## Y₃Pd₂Ga (space group P4/mmm), point defect Zr_Y (8-fold site), on 1 of 12 sublattice sites
GGA-PBEsol results
ΔE_sub: 0.7 eV

## PbZrO₃ (space group Imma), point defect Y_Zr, on 1 of 6 sublattice sites
HSE results
ΔE_sub: 2.9 eV

## Fe₁₃Ge₃ (space group Pm3̄m), point defect Cr_Fe (site 2 of 4), on 1 of 26 sublattice sites
GGA-PBEsol results
remark: doubtful
ΔE_sub: -0.1 eV

## skippenite (Bi2Se2Te) (space group R-3m), Cl substituting for Te, 1 in 7
r2SCAN+D3(BJ) results
remark: doubtful
ΔE_sub: -0.7 eV

## MgZn₃Te₄ (space group Amm2), point defect Au_Zn (site 2 of 2), on 1 of 12 sublattice sites
r2SCAN+D3(BJ) results
ΔE_sub: 1.7 eV

## AgTaCl₆ (space group R3̄), point defect Au_Ag, on 1 of 4 sublattice sites
WC results
remark: doubtful: it includes the strain energy of another functional's geometry
ΔE_sub: 1.3 eV

## CsRb₂IrO₄ (space group I4̄m2), point defect N_O, on 1 of 16 sublattice sites
LDA results
remark: doubtful: it includes the strain energy of another functional's geometry
ΔE_sub: 3.0 eV

## SrPdIn₄ (space group P2₁/m), point defect Ni_Pd, on 1 of 4 sublattice sites
SevenNet-l3i5 (machine-learned potential) results
ΔE_sub: 0.9 eV

## Hf₂CrN₃ (space group P3̄m1), point defect Co_Cr, on 1 of 8 sublattice sites
r²SCAN results
ΔE_sub: 0.7 eV

## TiSn₃S₆Se₂ (space group R3̄m), point defect Cl_Se, on 1 of 4 sublattice sites
GGA-PBEsol results
ΔE_sub: -1.0 eV

## δ′-Ti₂N (space group I4₁/amd), point defect La_Ti, on 1 of 20 sublattice sites
PET-OMAD-S (machine-learned potential) results
ΔE_sub: 3.2 eV

## Rb₂Cu₂TiS₄ (space group P4₂/mcm), point defect Sb_Ti, on 1 of 4 sublattice sites
r²SCAN results
ΔE_sub: 6.1 eV

## PtPd₆Au (space group P4/mmm), point defect Ir_Pt, on 1 of 4 sublattice sites
r²SCAN results
ΔE_sub: 0.6 eV

## stannite-type Cu₂ZnGeTe₄, point defect Pt_Zn, on 1 of 4 sublattice sites
r2SCAN+SOC results
remark: doubtful: it includes the strain energy of another functional's geometry
ΔE_sub: 1.1 eV

## Zr2TiSnTe8 (space group P2/m), As substituting for Te (next to 1 Sn, 1 Ti and 1 Zr), 1 in 16
rVV10 results
ΔE_sub: 0.8 eV

## Ta₂O₅ (space group Cmmm), point defect Cr_Ta, on 1 of 8 sublattice sites
HSE results
ΔE_sub: 5.8 eV

## Nb₁₄VPt (space group P4/mmm), point defect Mo_Nb (site 1 of 5), on 1 of 28 sublattice sites
r²SCAN results
ΔE_sub: -0.2 eV

## B20 NiSi, point defect Cd_Ni, on 1 of 16 sublattice sites
BEEF-vdW results
remark: doubtful: it includes the strain energy of another functional's geometry
ΔE_sub: 4.0 eV

## AlB2-type MgB₂, point defect Cr_Mg, on 1 of 8 sublattice sites
r²SCAN results
ΔE_sub: -0.6 eV

## Rb2Cu2HfTe4 (space group C222), Sb substituting for Te, 1 in 16
HSE results
ΔE_sub: 1.8 eV

## Sc₂RuZn₂ (space group I4/mmm), point defect Mg_Zn, on 1 of 10 sublattice sites
HSE results
ΔE_sub: 0.3 eV

## TiNbSi (space group P31m), Mg substituting for Ti, 1 in 9
r²SCAN results
ΔE_sub: 0.9 eV

## InGa₂As₂Sb (space group I4̄m2), point defect Si_Ga, on 1 of 10 sublattice sites
r²SCAN results
remark: doubtful
ΔE_sub: 1.1 eV

## ScInN₂ (space group Pmc2₁), point defect Ti_Sc, on 1 of 8 sublattice sites
r2SCAN+D3(BJ) results
ΔE_sub: 1.1 eV

## TiW2 (space group Fd-3m), Zr substituting for Ti, 1 in 8
r2SCAN-L results
ΔE_sub: -0.5 eV

## TiCu2Al (space group Fm-3m), Ge substituting for Al, 1 in 8
r²SCAN results
ΔE_sub: 0.9 eV

## auricupride (AuCu₃), point defect Al_Cu, on 1 of 24 sublattice sites
GGA-PBEsol results
ΔE_sub: -0.9 eV

## Mg₅Pd₄Sn (space group P4/mmm), point defect In_Mg (site 3 of 3), on 1 of 20 sublattice sites
SevenNet-l3i5 (machine-learned potential) results
ΔE_sub: 0.4 eV

## Ti₂B₃ (space group C2/c), point defect Al_B (site 3 of 3), on 1 of 30 sublattice sites
GGA-PBEsol results
ΔE_sub: 3.4 eV

## Ni₂As (space group Fm3̄m), point defect Pt_Ni, on 1 of 16 sublattice sites
HSE results
remark: doubtful: it includes the strain energy of another functional's geometry
ΔE_sub: 0.0 eV

## Zn₃SSe₂ (space group Cc), point defect Cl_S, on 1 of 6 sublattice sites
LDA results
remark: doubtful: it includes the strain energy of another functional's geometry
ΔE_sub: 1.7 eV

## Ga₂GeO₅ (space group Pnnm), point defect Se_O (site 2 of 4), on 1 of 20 sublattice sites
MS-B86bl results
remark: doubtful: it includes the strain energy of another functional's geometry
ΔE_sub: 3.6 eV